orthorhombic IrNb$_6$W in Amm2, vanadium-for-Nb substitution (site 1 of 4), site fraction 1/24 / HSE06 / mean density of states in a window of roughly ±0.4 eV centred on E$_F$ 0.587 states/eV per atom
tetragonal CrPd$_{14}$V in P4/mmm, neutral Pd vacancy defect (site 1 of 5), 32-atom supercell / PBEsol / mean density of states in a window of roughly ±0.4 eV centred on E$_F$ 1.264 states/eV per atom / spin polarization near the Fermi level 8.97 % / total spin magnetic moment of the cell 4.879 Bohr magnetons / largest single-site spin moment (m$_{max}$) 2.734 Bohr magnetons
tetragonal Nb$_3$Ru in P4/mmm, neutral Nb vacancy defect (next to 4 Nb and 4 Ru), 32-atom supercell / PBEsol / mean density of states in a window of roughly ±0.4 eV centred on E$_F$ 0.753 states/eV per atom
LaZnAl in P4/nmm, In substituting for Al, 1 in 8 / HSEsol / mean density of states in a window of roughly ±0.4 eV centred on E$_F$ 0.631 states/eV per atom
trigonal GePd$_2$ in P31m / HSEsol / mean density of states in a window of roughly ±0.4 eV centred on E$_F$ 0.173 states/eV per atom
Cu$_2$S$_5$Sb$_2$, Cd-for-Sb substitution in a sheet, site fraction 1/8 / PBEsol / mean density of states in a window of roughly ±0.4 eV centred on E$_F$ 0.545 states/eV per atom
khatyrkite (Al$_2$Cu) / r²SCAN / mean density of states in a window of roughly ±0.4 eV centred on E$_F$ 0.329 states/eV per atom
MgCu4Zn3 in P4/mmm, In substituting for Zn (site 3 of 3), 1 in 12 / PBEsol / mean density of states in a window of roughly ±0.4 eV centred on E$_F$ 0.256 states/eV per atom
tetragonal Au$_2$InZn$_2$ in I4/mmm, Sn-for-In substitution, site fraction 1/5 / r²SCAN / mean density of states in a window of roughly ±0.4 eV centred on E$_F$ 0.298 states/eV per atom
tetragonal Hf$_2$N$_4$NbZr in I$\bar{4}$m2, neutral N self-interstitial, 32-atom supercell / SOGGA / mean density of states in a window of roughly ±0.4 eV centred on E$_F$ 0.333 states/eV per atom
tetragonal CuPt$_2$Zn in P4/mmm, neutral Pt vacancy defect, 32-atom supercell / vdW-DF-cx / mean density of states in a window of roughly ±0.4 eV centred on E$_F$ 0.537 states/eV per atom
trigonal Hf$_2$Te$_6$Ti in P$\bar{3}$m1, neutral Te vacancy defect (site 2 of 3), 36-atom supercell / rVV10 / mean density of states in a window of roughly ±0.4 eV centred on E$_F$ 0.484 states/eV per atom
Ta2Si in I4/mcm / LDA / mean density of states in a window of roughly ±0.4 eV centred on E$_F$ 0.603 states/eV per atom
cubic Ba$_2$HfO$_6$Y in Fm$\bar{3}$m, Mo-for-Hf substitution, site fraction 1/4 / PBEsol / mean density of states in a window of roughly ±0.4 eV centred on E$_F$ 0.605 states/eV per atom / spin polarization near the Fermi level -12.82 % / total spin magnetic moment of the cell 1.307 Bohr magnetons / largest single-site spin moment (m$_{max}$) 0.090 Bohr magnetons
monoclinic GeIn$_2$SnTe$_4$ in P2/m / PBEsol / mean density of states in a window of roughly ±0.4 eV centred on E$_F$ 0.410 states/eV per atom
hexagonal Ni$_3$Sc$_2$Zn in P6$_3$/mmc / optB88-vdW / mean density of states in a window of roughly ±0.4 eV centred on E$_F$ 0.665 states/eV per atom
tetragonal AgCu$_4$ in I4/mmm, Au-for-Cu substitution (next to 12 Cu), site fraction 1/20 / LDA / mean density of states in a window of roughly ±0.4 eV centred on E$_F$ 0.278 states/eV per atom
tetragonal Br$_4$I$_2$K$_2$Ta in I4/mmm / vdW-DF2 / mean density of states in a window of roughly ±0.4 eV centred on E$_F$ 0.745 states/eV per atom
tetragonal Al$_4$PtRh$_3$ in P4/mmm, neutral Pt vacancy defect, 32-atom supercell / optB88-vdW / mean density of states in a window of roughly ±0.4 eV centred on E$_F$ 0.310 states/eV per atom
trigonal Al$_3$CoSc$_3$Sn$_2$ in P31m, Cd-for-Al substitution, site fraction 1/9 / r²SCAN / mean density of states in a window of roughly ±0.4 eV centred on E$_F$ 0.362 states/eV per atom
tetragonal Ag$_8$As in I4/mmm, Zn-for-Ag substitution (next to 11 Ag and 1 As), site fraction 1/24 / HSE06 / mean density of states in a window of roughly ±0.4 eV centred on E$_F$ 0.264 states/eV per atom
hexagonal B$_2$Ti / r2SCAN+SOC / mean density of states in a window of roughly ±0.4 eV centred on E$_F$ 0.134 states/eV per atom
hexagonal FePt$_3$ in P6$_3$/mmc / r2SCAN+rVV10 / mean density of states in a window of roughly ±0.4 eV centred on E$_F$ 0.724 states/eV per atom / largest single-site spin moment (m$_{max}$) 3.577 Bohr magnetons; vs measured: FePt3 (Pm-3m): ordered moment = 3.3 μB (for Fe)
La2Pd3IrSn4 in P-4m2 / r²SCAN / mean density of states in a window of roughly ±0.4 eV centred on E$_F$ 0.552 states/eV per atom